DFT (PBEsol) predicts that the band of the O-H stretch of weakly hydrogen-bonded OH bonded to Si (one mode per cell) at the reacting site before the step O-HfBr3* + H2S → O-HfBr2(SH)* + HBr (earlier: HfBr4 binds at O-H and loses Br as HBr) on (101) surface of α-cristobalite SiO$_{2}$ with 4.9 Q³ silanols/nm² (1.6 nm² surface cell) (remark: such values missed their lab check in r2SCAN+rVV10) has a harmonic frequency of 3428 cm⁻¹.